Calculated properties

protonolysis reaction NbI5(g) + HCl(g) → NbClI4(g) + HI(g); transition-state theory with Eckart tunneling on PBE0-D3(BJ)//ωB97X-D3(BJ) (remark: the same calculation in ωB97M-V missed its lab check on rates); log10 of the rate constant in cm³ molecule⁻¹ s⁻¹ (100 °C, high-pressure limit) -15.3; log10 of the rate constant in cm³ molecule⁻¹ s⁻¹ (200 °C, high-pressure limit) -14.9; log10 of the rate constant in cm³ molecule⁻¹ s⁻¹ (300 °C, high-pressure limit) -14.6; log10 of the rate constant in cm³ molecule⁻¹ s⁻¹ (400 °C, high-pressure limit) -14.3
the gas-phase reaction C6H5NH2 + SiF(OSiH3)3 → HF + Si(OSiH3)3(NHC6H5), second reactant: a molecular model of a fluoride; surface modeled: silica; transition-state theory with Eckart tunneling on PBE0-D3(BJ)//ωB97X-D3(BJ) (remark: not checked against measurements); log10 of the rate constant in cm³ molecule⁻¹ s⁻¹ (100 °C, high-pressure limit) -30.7; log10 of the rate constant in cm³ molecule⁻¹ s⁻¹ (200 °C, high-pressure limit) -27.9; log10 of the rate constant in cm³ molecule⁻¹ s⁻¹ (300 °C, high-pressure limit) -26.0; log10 of the rate constant in cm³ molecule⁻¹ s⁻¹ (400 °C, high-pressure limit) -24.6
gas-phase ligand exchange between SiCl4 and AlH3 to form SiHCl3 and AlH2Cl; transition-state theory with Eckart tunneling on r2SCAN-D4//ωB97X-D3(BJ) (remark: not checked against measurements); log10 of the rate constant in cm³ molecule⁻¹ s⁻¹ (100 °C, high-pressure limit) -13.6; log10 of the rate constant in cm³ molecule⁻¹ s⁻¹ (200 °C, high-pressure limit) -13.5; log10 of the rate constant in cm³ molecule⁻¹ s⁻¹ (300 °C, high-pressure limit) -13.5; log10 of the rate constant in cm³ molecule⁻¹ s⁻¹ (400 °C, high-pressure limit) -13.4
gas-phase conversion of GeH4 to GeH3SiH3 via silylation by Si2H6 with release of SiH4; transition-state theory with Eckart tunneling on CCSD(T)//ωB97X-D3(BJ) (remark: not checked against measurements; its basis overbinds saddles with such heavy atoms, so the barrier is probably too low); log10 of the rate constant in cm³ molecule⁻¹ s⁻¹ (100 °C, high-pressure limit) -55.4; log10 of the rate constant in cm³ molecule⁻¹ s⁻¹ (200 °C, high-pressure limit) -46.2; log10 of the rate constant in cm³ molecule⁻¹ s⁻¹ (300 °C, high-pressure limit) -40.2; log10 of the rate constant in cm³ molecule⁻¹ s⁻¹ (400 °C, high-pressure limit) -36.0
gas-phase protolysis NiCp2 + HCl → NiCpCl + CpH; transition-state theory with Eckart tunneling on PBE0-D3(BJ)//ωB97X-D3(BJ) (remark: the same calculation in ωB97M-V missed its lab check on rates; part of the path wasn't followed, so the barrier may be higher); log10 of the rate constant in cm³ molecule⁻¹ s⁻¹ (100 °C, high-pressure limit) -17.6; log10 of the rate constant in cm³ molecule⁻¹ s⁻¹ (200 °C, high-pressure limit) -16.5; log10 of the rate constant in cm³ molecule⁻¹ s⁻¹ (300 °C, high-pressure limit) -15.7; log10 of the rate constant in cm³ molecule⁻¹ s⁻¹ (400 °C, high-pressure limit) -15.1
formation of Al(SiH2F)F2 from AlF3 and SiH2 via gas-phase insertion; transition-state theory with Eckart tunneling on r2SCAN-D4//ωB97X-D3(BJ) (remark: the same calculation in ωB97M-V missed its lab check on rates; in ωB97M-V at 300 °C it's limited by collisions, so only an upper bound; overstated, as the saddle lies below the reactants; may be far slower at low pressure); log10 of the rate constant in cm³ molecule⁻¹ s⁻¹ (100 °C, high-pressure limit) -9.3; log10 of the rate constant in cm³ molecule⁻¹ s⁻¹ (200 °C, high-pressure limit) -9.3; log10 of the rate constant in cm³ molecule⁻¹ s⁻¹ (300 °C, high-pressure limit) -9.2; log10 of the rate constant in cm³ molecule⁻¹ s⁻¹ (400 °C, high-pressure limit) -9.2
protonolysis reaction InF3(g) + HCOOH(g) → In(HCOO)F2(g) + HF(g); transition-state theory with Eckart tunneling on PBE0-D3(BJ)//ωB97X-D3(BJ) (remark: the same calculation in ωB97M-V missed its lab check on rates; in ωB97M-V at 300 °C it's limited by collisions, so only an upper bound; overstated, as the saddle lies below the reactants); log10 of the rate constant in cm³ molecule⁻¹ s⁻¹ (100 °C, high-pressure limit) -9.4; log10 of the rate constant in cm³ molecule⁻¹ s⁻¹ (200 °C, high-pressure limit) -9.4; log10 of the rate constant in cm³ molecule⁻¹ s⁻¹ (300 °C, high-pressure limit) -9.3; log10 of the rate constant in cm³ molecule⁻¹ s⁻¹ (400 °C, high-pressure limit) -9.3
protonolysis reaction SiH2Cl2(g) + CH3OH(g) → SiH2ClOCH3(g) + HCl(g); transition-state theory with Eckart tunneling on ωB97M-V//ωB97X-D3(BJ) (remark: this method missed its lab check on rates; part of the path wasn't followed, so the barrier may be higher); log10 of the rate constant in cm³ molecule⁻¹ s⁻¹ (100 °C, high-pressure limit) -19.7; log10 of the rate constant in cm³ molecule⁻¹ s⁻¹ (200 °C, high-pressure limit) -18.5; log10 of the rate constant in cm³ molecule⁻¹ s⁻¹ (300 °C, high-pressure limit) -17.7; log10 of the rate constant in cm³ molecule⁻¹ s⁻¹ (400 °C, high-pressure limit) -17.2
gas-phase reaction RuO4 + SiF(OH)(OSiH3)2 → RuO3(OSiF(OSiH3)2)(OH), second reactant: a molecular model of a silanol beside a fluoride; surface modeled: silica; transition-state theory with Eckart tunneling on ωB97M-V//ωB97X-D3(BJ) (remark: not checked against measurements); log10 of the rate constant in cm³ molecule⁻¹ s⁻¹ (100 °C, high-pressure limit) -31.8; log10 of the rate constant in cm³ molecule⁻¹ s⁻¹ (200 °C, high-pressure limit) -28.4; log10 of the rate constant in cm³ molecule⁻¹ s⁻¹ (300 °C, high-pressure limit) -26.2; log10 of the rate constant in cm³ molecule⁻¹ s⁻¹ (400 °C, high-pressure limit) -24.6
protonolysis reaction SiH2Cl2(g) + CH3CH(CH3)OH(g) → SiHCl2OCH(CH3)2(g) + H2(g); transition-state theory with Eckart tunneling on PW6B95-D3(BJ)//ωB97X-D3(BJ) (remark: the same calculation in ωB97M-V missed its lab check on rates); log10 of the rate constant in cm³ molecule⁻¹ s⁻¹ (100 °C, high-pressure limit) -29.2; log10 of the rate constant in cm³ molecule⁻¹ s⁻¹ (200 °C, high-pressure limit) -26.4; log10 of the rate constant in cm³ molecule⁻¹ s⁻¹ (300 °C, high-pressure limit) -24.5; log10 of the rate constant in cm³ molecule⁻¹ s⁻¹ (400 °C, high-pressure limit) -23.1
gas-phase protolysis Co(tmeda)Cl2 + HI → Co(tmeda)ClI + HCl, tmeda: tetramethylethylenediamine; transition-state theory with Eckart tunneling on r2SCAN-D4//ωB97X-D3(BJ) (remark: the same calculation in ωB97M-V missed its lab check on rates); log10 of the rate constant in cm³ molecule⁻¹ s⁻¹ (100 °C, high-pressure limit) -13.2; log10 of the rate constant in cm³ molecule⁻¹ s⁻¹ (200 °C, high-pressure limit) -13.3; log10 of the rate constant in cm³ molecule⁻¹ s⁻¹ (300 °C, high-pressure limit) -13.4; log10 of the rate constant in cm³ molecule⁻¹ s⁻¹ (400 °C, high-pressure limit) -13.4
gas-phase ligand exchange between TiF4 and SiCl4 to form TiClF3 and SiCl3F; transition-state theory with Eckart tunneling on PW6B95-D3(BJ)//ωB97X-D3(BJ) (remark: not checked against measurements); log10 of the rate constant in cm³ molecule⁻¹ s⁻¹ (100 °C, high-pressure limit) -24.7; log10 of the rate constant in cm³ molecule⁻¹ s⁻¹ (200 °C, high-pressure limit) -22.4; log10 of the rate constant in cm³ molecule⁻¹ s⁻¹ (300 °C, high-pressure limit) -21.0; log10 of the rate constant in cm³ molecule⁻¹ s⁻¹ (400 °C, high-pressure limit) -19.9
gas-phase ligand exchange between AlH(CH3)2 and SiH2I2 to form AlH(CH3)I and SiH2ICH3; transition-state theory with Eckart tunneling on PBE0-D3(BJ)//ωB97X-D3(BJ) (remark: not checked against measurements); log10 of the rate constant in cm³ molecule⁻¹ s⁻¹ (100 °C, high-pressure limit) -24.5; log10 of the rate constant in cm³ molecule⁻¹ s⁻¹ (200 °C, high-pressure limit) -22.6; log10 of the rate constant in cm³ molecule⁻¹ s⁻¹ (300 °C, high-pressure limit) -21.3; log10 of the rate constant in cm³ molecule⁻¹ s⁻¹ (400 °C, high-pressure limit) -20.3
gas-phase abstraction Ru(EtCp)(dmpd) + OH → Ru(CH3C(CH2)CHC(CH2)CH2)(EtCp) + H2O, dmpd: 2,4-dimethylpentadienyl; transition-state theory with Eckart tunneling on PW6B95-D3(BJ)//ωB97X-D3(BJ) (remark: not checked against measurements; part of the path wasn't followed, so the barrier may be higher; overstated, as the saddle lies below the reactants); log10 of the rate constant in cm³ molecule⁻¹ s⁻¹ (100 °C, high-pressure limit) -12.9; log10 of the rate constant in cm³ molecule⁻¹ s⁻¹ (200 °C, high-pressure limit) -13.0; log10 of the rate constant in cm³ molecule⁻¹ s⁻¹ (300 °C, high-pressure limit) -13.0; log10 of the rate constant in cm³ molecule⁻¹ s⁻¹ (400 °C, high-pressure limit) -13.0
the gas-phase reaction Si(CH3)2(N(CH3)2)2 + Si(OH)(CH3)(OSiH3)2 → Si(CH3)(OSiH3)2(OSi(CH3)2(N(CH3)2)) + HN(CH3)2, second reactant: a molecular model of a silanol beside a methyl; surface modeled: a low-k organosilicate; transition-state theory with Eckart tunneling on PBE0-D3(BJ)//ωB97X-D3(BJ) (remark: not checked against measurements; part of the path wasn't followed, so the barrier may be higher); log10 of the rate constant in cm³ molecule⁻¹ s⁻¹ (100 °C, high-pressure limit) -22.4; log10 of the rate constant in cm³ molecule⁻¹ s⁻¹ (200 °C, high-pressure limit) -21.5; log10 of the rate constant in cm³ molecule⁻¹ s⁻¹ (300 °C, high-pressure limit) -20.8; log10 of the rate constant in cm³ molecule⁻¹ s⁻¹ (400 °C, high-pressure limit) -20.4
protonolysis reaction SiH(CH3)3(g) + CH3OH(g) → Si(CH3)3(OCH3)(g) + H2(g); transition-state theory with Eckart tunneling on PW6B95-D3(BJ)//ωB97X-D3(BJ) (remark: the same calculation in ωB97M-V missed its lab check on rates); log10 of the rate constant in cm³ molecule⁻¹ s⁻¹ (100 °C, high-pressure limit) -34.0; log10 of the rate constant in cm³ molecule⁻¹ s⁻¹ (200 °C, high-pressure limit) -29.9; log10 of the rate constant in cm³ molecule⁻¹ s⁻¹ (300 °C, high-pressure limit) -27.1; log10 of the rate constant in cm³ molecule⁻¹ s⁻¹ (400 °C, high-pressure limit) -25.1
gas-phase reaction HfCl4 + Si(OH)(NH2)3 → Hf(OSi(NH2)3)Cl3 + HCl, second reactant: a molecular model of a silanol on nitride; surface modeled: silicon nitride; transition-state theory with Eckart tunneling on PBE0-D3(BJ)//ωB97X-D3(BJ) (remark: not checked against measurements; another of the model's groups binds in the highest saddle, which may lie too low; overstated, as the saddle lies below the reactants); log10 of the rate constant in cm³ molecule⁻¹ s⁻¹ (100 °C, high-pressure limit) -9.7; log10 of the rate constant in cm³ molecule⁻¹ s⁻¹ (200 °C, high-pressure limit) -10.4; log10 of the rate constant in cm³ molecule⁻¹ s⁻¹ (300 °C, high-pressure limit) -11.4; log10 of the rate constant in cm³ molecule⁻¹ s⁻¹ (400 °C, high-pressure limit) -12.0
the gas-phase reaction CH3CH2SH + cyclo[OSiH2OSiH2] → CH3CH2SSiH2OSiH2OH, second reactant: a molecular model of a siloxane ring of two Si; surface modeled: silica; transition-state theory with Eckart tunneling on PBE0-D3(BJ)//ωB97X-D3(BJ) (remark: not checked against measurements); log10 of the rate constant in cm³ molecule⁻¹ s⁻¹ (100 °C, high-pressure limit) -23.4; log10 of the rate constant in cm³ molecule⁻¹ s⁻¹ (200 °C, high-pressure limit) -21.6; log10 of the rate constant in cm³ molecule⁻¹ s⁻¹ (300 °C, high-pressure limit) -20.3; log10 of the rate constant in cm³ molecule⁻¹ s⁻¹ (400 °C, high-pressure limit) -19.4
gas-phase ligand exchange between Al(C2H5)3 and SiH2Cl2 to form Al(C2H5)2Cl and SiH2ClCH2CH3; transition-state theory with Eckart tunneling on ωB97M-V//ωB97X-D3(BJ) (remark: not checked against measurements); log10 of the rate constant in cm³ molecule⁻¹ s⁻¹ (100 °C, high-pressure limit) -22.9; log10 of the rate constant in cm³ molecule⁻¹ s⁻¹ (200 °C, high-pressure limit) -21.4; log10 of the rate constant in cm³ molecule⁻¹ s⁻¹ (300 °C, high-pressure limit) -20.3; log10 of the rate constant in cm³ molecule⁻¹ s⁻¹ (400 °C, high-pressure limit) -19.6
gas-phase abstraction reaction of MoO2Cl2 with CH3 to give MoO2Cl and CH3Cl; transition-state theory with Eckart tunneling on ωB97M-V//ωB97X-D3(BJ) (remark: not checked against measurements); log10 of the rate constant in cm³ molecule⁻¹ s⁻¹ (100 °C, high-pressure limit) -21.6; log10 of the rate constant in cm³ molecule⁻¹ s⁻¹ (200 °C, high-pressure limit) -19.8; log10 of the rate constant in cm³ molecule⁻¹ s⁻¹ (300 °C, high-pressure limit) -18.6; log10 of the rate constant in cm³ molecule⁻¹ s⁻¹ (400 °C, high-pressure limit) -17.7
gas-phase ligand exchange between SnCl4 and SiH2Cl2 to form SnHCl3 and SiHCl3; transition-state theory with Eckart tunneling on CCSD(T)//ωB97X-D3(BJ) (remark: not checked against measurements; its basis overbinds saddles with such heavy atoms, so the barrier is probably too low); log10 of the rate constant in cm³ molecule⁻¹ s⁻¹ (100 °C, high-pressure limit) -34.1; log10 of the rate constant in cm³ molecule⁻¹ s⁻¹ (200 °C, high-pressure limit) -30.0; log10 of the rate constant in cm³ molecule⁻¹ s⁻¹ (300 °C, high-pressure limit) -27.4; log10 of the rate constant in cm³ molecule⁻¹ s⁻¹ (400 °C, high-pressure limit) -25.5
abstraction reaction Al(CH3)2Cl + Cl → Al(CH2)(CH3)Cl + HCl in the gas phase; transition-state theory with Eckart tunneling on CCSD(T)//ωB97X-D3(BJ) (remark: this method's rates of abstraction were about tenfold off measurements; in ωB97M-V at 300 °C it's limited by collisions, so only an upper bound; overstated, as the saddle lies below the reactants; the pair may be trapped as a complex); log10 of the rate constant in cm³ molecule⁻¹ s⁻¹ (100 °C, high-pressure limit) -9.5; log10 of the rate constant in cm³ molecule⁻¹ s⁻¹ (200 °C, high-pressure limit) -9.6; log10 of the rate constant in cm³ molecule⁻¹ s⁻¹ (300 °C, high-pressure limit) -9.8; log10 of the rate constant in cm³ molecule⁻¹ s⁻¹ (400 °C, high-pressure limit) -10.0
gas-phase ligand exchange between In(CH3)3 and SiH2Cl2 to form In(CH3)2Cl and SiH2ClCH3; transition-state theory with Eckart tunneling on r2SCAN-D4//ωB97X-D3(BJ) (remark: not checked against measurements); log10 of the rate constant in cm³ molecule⁻¹ s⁻¹ (100 °C, high-pressure limit) -24.9; log10 of the rate constant in cm³ molecule⁻¹ s⁻¹ (200 °C, high-pressure limit) -22.9; log10 of the rate constant in cm³ molecule⁻¹ s⁻¹ (300 °C, high-pressure limit) -21.6; log10 of the rate constant in cm³ molecule⁻¹ s⁻¹ (400 °C, high-pressure limit) -20.6
gas-phase ligand exchange between MoCl4 and SiH2Cl2 to form MoHCl3 and SiHCl3; transition-state theory with Eckart tunneling on ωB97M-V//ωB97X-D3(BJ) (ωB97X-V for some structures) (remark: not checked against measurements); log10 of the rate constant in cm³ molecule⁻¹ s⁻¹ (100 °C, high-pressure limit) -27.3; log10 of the rate constant in cm³ molecule⁻¹ s⁻¹ (200 °C, high-pressure limit) -24.7; log10 of the rate constant in cm³ molecule⁻¹ s⁻¹ (300 °C, high-pressure limit) -22.9; log10 of the rate constant in cm³ molecule⁻¹ s⁻¹ (400 °C, high-pressure limit) -21.6